First-principles data

vacancy-ordered double perovskite rubidium hexachlorostannate(IV), temperature: 300, mass of: Rb, mass: 132.9
functional: Boltzmann equation in PET-MAD, on a structure that the potential relaxed and DFT didn't, with Rb's mass set to 132.9
average fractional linewidth Γ/ω at room temperature from the ML-potential phonon BTE with a fictitious mass for one atomic species: 12.54 %